First-principles data

crystal	symmetry	case	method	remark	electron capture barrier E_b (classical, CCD, initial charge state q = -1) [eV]	Marcus activation energy for electron capture by the defect in charge state -1 [eV]
monoclinic HfO2	P21/c	Nb on Hf's site next to a vacancy of O, on the O site with 4 Hf neighbours at a mean 2.20 Å, net spin 2 μB at charge -1 and 1 μB at charge -2	HISS	such barriers missed their lab check, and real ones can be far lower	0.07	0.08